Computed values

r2SCAN meta-GGA predicts that Hf substituting for Ti (site 2 of 2) in Th2S3-type Ti2O3 [Pnma] (1 in 16) (remark: doubtful) has a substitutional energy of -0.3 eV.